DFT results

Task: estimate the DFT (PBEsol) result for InAl2Ga3Sb6 (space group Cm) (ε_[100] = +0.8%, uniaxial).
Answer: cell volume per atom 24 A^3/atom

Task: estimate the AM05 result for Ni2ZnO4 (space group Fd-3m) (spin polarisation off) (remark: doubtful: it includes the strain energy of another functional's geometry).
Answer: energy with respect to the ferromagnetically initialized state 59.79 meV per Ni atom

Q: What does DFT (PBEsol) give for WPb3S6 (space group Fm-3m) (remark: doubtful)?
A: The D(E) averaged from about 0.2 eV below to about 0.2 eV above EF is 0.365 states/eV per atom.

Task: estimate the HSE06@PBE result for ZnSiO3 (space group Ibam) (+2.4% uniaxial strain along [001]).
Answer: computed VBM–CBM gap 5.2 eV

Task: estimate the DFT (PBEsol) result for AgRu3 (space group Cmmm).
Answer: D(E) averaged from about 0.2 eV below to about 0.2 eV above EF 1.343 states/eV per atom and ⟨vF⟩ 3.530 10⁵ m/s

Task: estimate the DFT (PBE) result for Zn5S3SeTe (space group R3m) (remark: doubtful: the gap is so narrow that the bands may be inverted).
Answer: electron effective mass m* 0.11 m_0

Task: estimate the SevenNet-0 (machine-learned potential) result for SnGe9 (space group R3m).
Answer: cell volume per atom 25 A^3/atom

Task: estimate the DFT (PBE) result for a sheet of VReS4 (+1.5% uniaxial strain along a shortest lattice vector).
Answer: strain energy per atom 2.161 meV/atom and uniaxial membrane stress (negative in compression) 1.752 N/m